Calculated properties

Crystal; Symmetry; Case; Theory; Remark; Result
the aqueous cleavage of the Si-C bond of Si(OH)3-CH2SiH3 (a cluster model of SiC or SiCO) by OH⁻; -; 1 further explicit water, etchant at 1 mol/L, associative path; r²SCAN-D4/SMD//B3LYP-D4; "this method missed its lab check; with so few waters the separated reactants lie too high, so the etchant seems too reactive"; "maximum Gibbs energy rise from the reactants or any minimum to a later transition state at 25 °C 90.5 kJ mol⁻¹; per-bond log10 TST rate (rate in s⁻¹) for 1 M etchant at T = 25 °C -3.1"
In-Ga-Zn oxide (amorphous, 4:2:3 metal atomic ratio); -; O atom (bonded to 3 In at 2.08 to 2.09 Å), defect-free, quenched sample 3; LAK on r²SCAN geometries; "such values missed their lab check; a learned potential made the glass"; ¹⁷O quadrupole coupling constant (C_Q) 3.68 MHz
Si nitride Si-N bond cleavage by F⁻ (Si(NHSiH3)2(NH2)-NH2 cluster, water as solvent); -; 3 further explicit waters, etchant at 1 mol/L, associative path; r²SCAN-D4/SMD//B3LYP-D4; "this method missed its lab check; ωB97M-V's Si-N barriers are far below those from measured etch rates"; "maximum Gibbs energy rise from the reactants or any minimum to a later transition state at 25 °C 51.2 kJ mol⁻¹; per-bond log10 TST rate (rate in s⁻¹) for 1 M etchant at T = 25 °C 3.8"
HfBe2; P6/mmm; r2SCAN structure; r²SCAN with spin–orbit coupling; the lattice has imaginary phonons at 295 K in one or more functionals; "Sharvin conductance per unit area through the (0001) plane 0.933 ×10¹⁵ S/m²; Sharvin conductance per unit area through the (10-10) plane 0.723 ×10¹⁵ S/m²; Sharvin conductance per unit area through the (11-20) plane 0.734 ×10¹⁵ S/m²; Sharvin conductance per unit area through the (10-11) plane 0.884 ×10¹⁵ S/m²"
the gas-phase dissociative electron attachment e⁻ + CdI2 → CdI⁻ + I; -; -; B2GP-PLYP-D3(BJ)//ωB97X-D3(BJ); not checked against measurements; thermodynamic threshold (T = 0 K) 0.42 eV
first TS on the Si-N cleavage pathway for H2F3⁻ attack on the silicon nitride model cluster Si(NH2)3-N(SiH3)2 (solvent: water); -; "3 further explicit waters, etchant at 1 mol/L, associative path; at this point: Si-F forms"; B3LYP-D4/C-PCM; -; "Si–N(leaving group) distance 1.724 Å; imag. freq. (abs. value) 102 1/cm; silicon–fluorine separation along the forming bond 2.396 Å; attack angle relative to the bond to the leaving group 79 degrees"
interstitial H near the interface of SiO2 on Si0.75Ge0.25(001) strained to Si; -; 0.9 Å into the Si0.75Ge0.25 from interface 2, bonded to 2 Si at charge +1, bonded to 1 Si at charge -1; HSE06; one site in one model; "integrated spin density in charge state -1 0.00 μ_B; shortest bond distance from the H atom, to a neighbouring Si, charge state -1 1.539 Å; IAO partial charge on H (charge state -1) -0.19 e"
polar orthorhombic (Pca21) HfO2 with Zr on 50% of the cation sites, with the dopants filling adjacent cation planes in turn, normal to the polar phase's b axis; -; stress-free, Hf16Zr16O64 cell, single domain, axis 1 the long one and 3 along the polarization as counted from fluorite; r²SCAN+rVV10; not checked against measurements; "elastic constant C44 93 GPa; elastic constant C55 95 GPa; elastic constant C66 135 GPa"
gaseous SbEt3; -; -; PBE0-D3(BJ); -; "central-atom-to-ligand Sb-C distance 2.174 Å; IAO atomic charge at the Sb centre 0.68 e; QTAIM charge on the central Sb 1.02 e"
gas-phase dissociation MoO2Cl(NEt2)⁺ → MoOCl(NEt2) + O⁺; -; -; ωB97M-V//ωB97X-D3(BJ); "not checked against measurements; a ground state's spin is unsure; the ion is at best metastable"; 0 K dissociation energy 11.25 eV
zinc blende BP; F-43m, No. 216; silicon at an interstitial site, neutral; r2SCAN; -; "separation of silicon from its 2nd nearest neighbouring phosphorus atom 2.33 Å; k_stretch(Si–P) for the 2nd closest P atom to Si 6.5 eV/Å²; Si–P distance (3rd to 4th nearest P atoms) 2.46 Å; k_stretch(Si–P) for the 3rd–4th nearest P 2.8 eV/Å²"
AlN (aluminum nitride); -; native aluminum interstitial, charge -1; r2SCAN; such values missed their lab check; "initial-state ΔBE(N 1s) vs. defect-free crystal (single atom at r = 1.8 Å from defect center) -0.68 eV; nitrogen 1s initial-state core-level shift (CLS) in binding energy with respect to the pristine crystal, for the one atom with the lower value among 2 inequivalent types 2.5 Å from the center of the defect -0.73 eV; initial-state N 1s core-level binding energy shift relative to the pristine crystal for an atom 2.5 Å from the defect center (higher value of 2 inequivalent site types at that distance) -0.66 eV; ΔE_B(N 1s) relative to the perfect crystal (initial state, mean of 2 atoms 2.9 Å from the defect centre) -0.56 eV; ΔE_B(N 1s) relative to the perfect crystal (initial state, mean of 2 atoms 3.2 Å from the defect centre) -0.09 eV; initial-state ΔBE(N 1s) vs. defect-free crystal (single atom at r = 3.4 Å from defect center) -0.95 eV"